DFT results

β-TiBa2O4, temperature: 300
functional: HSE06
maximum directional lattice thermal conductivity κ_lat at T = 300 K (BTE with HSE06 force constants): 1.29 W/m·K
Tr(κL)/3 of the isotope-pure crystal at 300 K from the phonon Boltzmann equation with HSE06: 1.08 W/m·K
HSE06-BTE ratio of four-phonon to total scattering for heat-conducting modes at T = 300 K: 16.3 %
Λ50 at 300 K (phonon BTE, HSE06): 10.0 nm
lattice thermal conductivity along the a axis at 300 K from the Boltzmann transport equation with HSE06: 1.00 W/m·K
κph,b (300 K, HSE06 BTE): 1.29 W/m·K

Be2MgP2 (P-3m1, no. 164)
functional: r2SCAN+rVV10
net spin moment: 0.00 μ_B/atom